First-principles data

Cd3ZnGe2Si2As8 (P-4), donors: 10, acceptors: 10, bias: 0.3 | Kwant, on bands from HSE06 with spin-orbit coupling | tunnelling current at a reverse bias of 0.3 V: 6.4 log₁₀ of A/cm² | tunneling resistance-area product (RA) at zero bias: -6.6 log₁₀ of Ω cm² | peak forward tunneling current density: 5.4 log₁₀ of A/cm²
CdAlSbSe (Pmn2_1), donors: 5, acceptors: 5, bias: 0.3 | Kwant, on bands from HSE06 with spin-orbit coupling | tunnelling current at a reverse bias of 0.3 V: 4.7 log₁₀ of A/cm² | tunneling resistance-area product (RA) at zero bias: -4.6 log₁₀ of Ω cm² | peak forward tunneling current density: 3.1 log₁₀ of A/cm²
Cd2ZnGa3As3S3 (Pmm2), donors: 5, acceptors: 5, bias: 0.3 | Kwant, on bands from HSE06 with spin-orbit coupling | tunnelling current at a reverse bias of 0.3 V: 5.4 log₁₀ of A/cm² | tunneling resistance-area product (RA) at zero bias: -5.3 log₁₀ of Ω cm² | peak forward tunneling current density: 3.9 log₁₀ of A/cm²
Mg3In2GaAs3Se3 (Pmm2), donors: 5, acceptors: 5, bias: 0.3 | Kwant, on bands from HSE06 with spin-orbit coupling | tunnelling current at a reverse bias of 0.3 V: 5.4 log₁₀ of A/cm² | tunneling resistance-area product (RA) at zero bias: -5.4 log₁₀ of Ω cm² | peak forward tunneling current density: 3.9 log₁₀ of A/cm²